DFT-r2SCAN run on 2H-aluminium nitride, Hf-H pair (Hf_Al–H_i), charge state 0 (remark: such values missed their lab check, which had only other elements) finished: initial-state Al 2p binding-energy shift from the perfect crystal (one atom 5.3 Å from the defect's centre) = 0.24 eV
DFT-r2SCAN run on sapphire (aluminium oxide), Mg-Si pair (Mg_Al–Si_Al), charge state 0 (remark: such values missed their lab check, which had only other elements) finished: initial-state Al 2p binding-energy shift from the perfect crystal (mean over 2 atoms 2.8 Å from the defect's centre) = 0.01 eV, initial-state Al 2p binding-energy shift from the perfect crystal (mean over 3 atoms 2.9 Å from the defect's centre) = 0.03 eV
DFT-r2SCAN run on zinc-blende aluminium arsenide, O-vacancy pair (O_As–V_Al), charge state -2 (remark: such values missed their lab check, which had only other elements; one k-point can split like atoms by about 0.3 eV) finished: initial-state Al 2p binding-energy shift from the perfect crystal (mean over 3 atoms 2.6 Å from the defect's centre) = 0.33 eV, initial-state Al 2p binding-energy shift from the perfect crystal (mean over 5 atoms 4.2 Å from the defect's centre) = -0.81 eV